Calculated properties

Compound & Space group & System & Functional & Remark & Summed spin population Σρ(H) [electrons] & Summed spin population Σρ(Hf) [electrons] & Summed spin population Σρ(O) [electrons] & Summed spin population Σρ(P) [electrons] & Summed spin population Σρ(Si) [electrons] \\
\hline
HfO4Si & I4_1/amd, #141 & P–H defect pair (P_Si–H_i), q = -1, S = 1/2, approximately C1 symmetry & HSE06 & this charge is never the stable one & 0.09 & 0.07 & 0.38 & 0.44 & 0.03 \\